First-principles data

SiBrCl2(ads) on NbSi2(10-12) with Si termination by rev-vdW-DF2 → closest Si(ads)–Nb(surf) contact 2.59 Å, closest Br(ads)–Nb(surf) contact 2.97 Å, longest intra-adsorbate Cl-Si bond length 2.11 Å, Si–Br bond length in the adsorbate 2.44 Å